{"formula": "WVTlO6", "sg": "#46", "case": "temperature: 1200", "xc": "PET-MAD", "mean linear thermal expansion from 300 K to 1200 K in dynamics under a universal potential [10⁻⁶/K]": 5.9}
{"formula": "WTlSbO6", "sg": "#46", "case": "temperature: 1200", "xc": "PET-MAD", "mean linear thermal expansion from 300 K to 1200 K in dynamics under a universal potential [10⁻⁶/K]": 4.9}
{"formula": "NiCu2O3", "sg": "#12", "case": "temperature: 1200", "xc": "PET-OMat, by classical dynamics", "mean linear thermal expansion from 300 K to 1200 K in dynamics under a universal potential [10⁻⁶/K]": 15.6}
{"formula": "GeSi2O6", "sg": "#8", "case": "temperature: 1200", "xc": "PET-MAD", "mean linear thermal expansion from 300 K to 1200 K in dynamics under a universal potential [10⁻⁶/K]": -2.3}
{"formula": "Be2Ba3Si2O9", "sg": "#5", "case": "temperature: 1200", "xc": "PET-MAD", "mean linear thermal expansion from 300 K to 1200 K in dynamics under a universal potential [10⁻⁶/K]": 13.7}
{"formula": "AlLiRb2F6", "sg": "#225", "case": "temperature: 1200", "xc": "PET-MAD", "mean linear thermal expansion from 300 K to 1200 K in dynamics under a universal potential [10⁻⁶/K]": 46.8, "largest less least expansion among the cell's axes, from 300 K to 1200 K, in dynamics under a universal potential [10⁻⁶/K]": 0.0}
{"formula": "SrTa4O11", "sg": "Cmmm", "case": "temperature: 1200", "xc": "PET-MAD", "mean linear thermal expansion from 300 K to 1200 K in dynamics under a universal potential [10⁻⁶/K]": 3.9, "largest less least expansion among the cell's axes, from 300 K to 1200 K, in dynamics under a universal potential [10⁻⁶/K]": 7.5}